DFT results

r2SCAN+rVV10 and r2SCAN gives SeTeZn₂ (space group No. 8) (remark: signs depend on the cell's orientation) a piezoelectric coefficient d31 of -0.1 pC/N, a piezoelectric coefficient d32 of 0.3 pC/N, a piezoelectric coefficient d33 of 0.0 pC/N and a piezoelectric coefficient d35 of 0.4 pC/N. DFT-r2SCAN predicts that LaBiCu2O2S2 (space group P4mm) has a vibrational frequency with the highest IR intensity of 287 cm^-1, an integrated intensity of the strongest infrared absorption band of 2434 km/mol, a total infrared intensity of 6386 km/mol and a maximum polar-mode LO frequency ωLO of 532 cm^-1. r2SCAN + SOC gives holes in Ag2HgGeTeS3 (space group Cm) (remark: The undoped crystal's own electrons and holes change the coefficient by 10 μV/K or more up to 10¹⁸ per cm³ at 300 K, up to 10¹⁹ at 600 K and up to 10²⁰ at 900 K, and the second set's often at heavier doping and lower temperature too. Those values, of which some even have their sign reversed, hang on the gap, and on giving electrons and holes the same relaxation time. r2SCAN usually makes a gap too narrow. HSE06 gives these bands a gap of 0.80 eV) a Seebeck coefficient α for a doping density of 1e+18/cm³ at 900 K of -92 μV/K, a Seebeck coefficient α for a doping density of 1e+19/cm³ at 900 K of 5 μV/K, a Seebeck coefficient α for a doping density of 1e+20/cm³ at 900 K of 283 μV/K and a Seebeck coefficient α for a doping density of 1e+21/cm³ at 900 K of 126 μV/K. r2SCAN + SOC predicts that YWB4 (space group Pbam) (remark: The undoped crystal's own electrons and holes change the coefficient by 10 μV/K or more up to 10¹⁸ per cm³ at 300 K, up to 10¹⁹ at 600 K and up to 10²⁰ at 900 K, and the second set's often at heavier doping and lower temperature too. Those values, of which some even have their sign reversed, hang on the gap, and on giving electrons and holes the same relaxation time. r2SCAN usually makes a gap too narrow. HSE06 gives these bands a gap of 0.44 eV) has an intrinsic Seebeck coefficient at room temperature of 57 μV/K, an intrinsic Seebeck coefficient at 600 K of -20 μV/K and an intrinsic Seebeck coefficient at 900 K of -67 μV/K. DFT-r2SCAN gives Na₄O₄Ti (space group No. 2) (temperature: 300 K) a cutoff frequency for 50% of the phonon heat transport in 100 nm grains of 79 cm^-1 and a cutoff frequency for 90% of the phonon heat transport in 100 nm grains of 201 cm^-1. r2SCAN + SOC gives valence-band holes in dolomite (C₂CaMgO₆) (remark: The holes are so heavy that they may hop rather than move in bands, which the calculation assumes) a Seebeck coefficient α for a doping density of 1e+18/cm³ at 600 K of 882 μV/K, a Seebeck coefficient α for a doping density of 1e+19/cm³ at 600 K of 683 μV/K, a Seebeck coefficient α for a doping density of 1e+20/cm³ at 600 K of 485 μV/K and a Seebeck coefficient α for a doping density of 1e+21/cm³ at 600 K of 285 μV/K. HSE06 + SOC predicts that Cs₂P₃ (space group No. 69) has an intrinsic Seebeck coefficient at 900 K of -51 μV/K. r2SCAN + SOC gives holes in PtS (space group P42/m) (remark: The undoped crystal's own electrons and holes change the coefficient by 10 μV/K or more up to 10¹⁹ per cm³ at 600 K and up to 10²⁰ at 900 K, and the second set's often at heavier doping and lower temperature too. Those values, of which some even have their sign reversed, hang on the gap, and on giving electrons and holes the same relaxation time. r2SCAN usually makes a gap too narrow. HSE06 gives these bands a gap of 1.19 eV) a Seebeck coefficient α for a doping density of 1e+18/cm³ at 900 K of -71 μV/K, a Seebeck coefficient α for a doping density of 1e+19/cm³ at 900 K of -10 μV/K, a Seebeck coefficient α for a doping density of 1e+20/cm³ at 900 K of 317 μV/K and a Seebeck coefficient α for a doping density of 1e+21/cm³ at 900 K of 215 μV/K. DFT-r2SCAN predicts that AsO₅Sb (space group No. 19) (temperature: 600 K) has a phonon frequency below which 50% of the heat is carried of 55 cm^-1 and a phonon frequency below which 90% of the heat is carried of 140 cm^-1. DFT-r2SCAN predicts that ZrRuSb (space group F-43m) has an Eliashberg coupling constant λ of 0.85, a share of the total EPC constant due to the three lowest-frequency phonon branches of 43 %, a superconducting critical temperature Tc of 7.3 K, an anisotropic superconducting transition temperature of 7.4 K, a McMillan superconducting critical temperature of 7.6 K and a superconducting transition temperature from the Allen–Dynes formula of 7.9 K. DFT-r2SCAN predicts that L21 Fe₂HfSi has a formation energy from the elements of -0.3 eV per atom. HSE06 + SOC gives negative charge carriers (e⁻) in NOTa (space group No. 12) a Seebeck coefficient α for a doping density of 1e+18/cm³ at 600 K of -690 μV/K, a Seebeck coefficient α for a doping density of 1e+19/cm³ at 600 K of -492 μV/K, a Seebeck coefficient α for a doping density of 1e+20/cm³ at 600 K of -296 μV/K and a Seebeck coefficient α for a doping density of 1e+21/cm³ at 600 K of -118 μV/K. r2SCAN+rVV10 gives W2MoSe2S4 (space group P3m1) (remark: has imaginary modes) a minimum phonon frequency (negative if imaginary) of -10 cm^-1 and a largest phonon frequency in the Brillouin zone of 435 cm^-1. HSE06 + SOC gives valence-band holes in Al₂P₄Sr₃ (space group No. 15) a highest power factor normalised by the relaxation time at room temperature of 4.1 ×10¹⁰ W/(m K² s), a highest power factor normalised by the relaxation time at 600 K of 10 ×10¹⁰ W/(m K² s) and a highest power factor normalised by the relaxation time at 900 K of 16 ×10¹⁰ W/(m K² s). r2SCAN and HSE06 gives BaGd₂O₅Zn (space group No. 62) a vibrational frequency with the highest IR intensity of 286 cm^-1, an integrated intensity of the strongest infrared absorption band of 1423 km/mol, a total infrared intensity of 6947 km/mol and a maximum polar-mode LO frequency ωLO of 593 cm^-1. DFT-r2SCAN predicts that CaTa4O11 (space group P6322) has a hole Fröhlich polaron binding energy of 350 meV and a Fröhlich polaron binding energy Ep (electron) of 456 meV. r2SCAN + SOC predicts that negative charge carriers (e⁻) in BeK₄P₂ (space group No. 166) has a maximum PF/τ at 900 K with a Seebeck coefficient of at least 100 μV/K in magnitude of 12 ×10¹⁰ W/(m K² s). DFT-r2SCAN gives C₃HfZr₂ (space group No. 164) a free-carrier plasma frequency of 3.4 eV, a ⟨v_F²⟩^(1/2) of 0.67 ×10⁶ m/s, an ω_log of 40 meV, a λ-weighted rms phonon frequency √⟨ω²⟩ of 50 meV, a product λ⟨ω²⟩ of electron-phonon coupling strength and mean-square phonon energy of 490 meV² and a phonon energy at 50% of the integrated e-ph coupling strength λ of 55 meV. DFT-r2SCAN gives C₃GaNSi₃ (space group No. 6) (remark: signs depend on the cell's orientation) a piezoelectric coefficient d11 of 0.9 pC/N, a piezoelectric coefficient d12 of -0.3 pC/N, a piezoelectric coefficient d13 of -0.4 pC/N, a piezoelectric coefficient d15 of -0.3 pC/N, a piezoelectric coefficient d24 of 0.3 pC/N and a piezoelectric coefficient d26 of -0.4 pC/N. DFT-r2SCAN predicts that O₃SrZr (space group No. 99) has a maximum polar-mode LO frequency ωLO of 759 cm^-1. HSE06 + SOC predicts that holes in HfSnS3 (space group Pnma) has a Seebeck coefficient α for a doping density of 1e+18/cm³ at room temperature of 493 μV/K, a Seebeck coefficient α for a doping density of 1e+19/cm³ at room temperature of 297 μV/K, a Seebeck coefficient α for a doping density of 1e+20/cm³ at room temperature of 121 μV/K and a Seebeck coefficient α for a doping density of 1e+21/cm³ at room temperature of 30 μV/K. DFT-r2SCAN gives GeHfSe (space group No. 129) an energy below which phonons contribute half of the electrical resistivity at 77 K of 16 meV. r2SCAN+rVV10 gives As₂MnSr₂ (space group No. 72) (temperature: 600 K) a phonon thermal conductivity in the a direction inside one 100 nm grain of 1.1 W m-1 K-1, a lattice thermal conductivity along the b axis within a single 100 nm grain of 0.93 W m-1 K-1 and a lattice thermal conductivity κL of an individual 100 nm crystallite along the c axis of 1.6 W m-1 K-1. r2SCAN+rVV10 and r2SCAN gives Bi2Sn2Te5 (space group P-3m1) a vibrational frequency with the highest IR intensity of 46 cm^-1, an integrated intensity of the strongest infrared absorption band of 4719 km/mol, a total infrared intensity of 6979 km/mol and a maximum polar-mode LO frequency ωLO of 141 cm^-1.